crystal	system	functional	remark	result
substitutional P on an Si site at the coincidence interface between tetragonal MoSi2(110) and TiN(001)	one solute atom per 1.06 nm², matched at 6:12 surface cells, rotated by 1.7°, TiN strained by 2.7% and -3.8%	DFT (PBEsol)	not checked against measurements; an idealized interface, with no sites tried inside the TiN	solute binding energy at the most stable site relative to a substitutional site in bulk MoSi2, negative if bound -0.56 eV
B substituting for Si at the coincidence interface of tetragonal MoSi2(110) with Si-terminated 3C-SiC(111)	substituting for Si 1.0 Å from the interface plane, one solute atom per 0.71 nm², matched at 4:9 surface cells, rotated by 0.1°, SiC strained by -2% and -2.3%	r2SCAN meta-GGA	not checked against measurements; an idealized interface, with no sites tried inside the SiC	solute binding energy relative to a substitutional site in bulk MoSi2, negative if bound -0.03 eV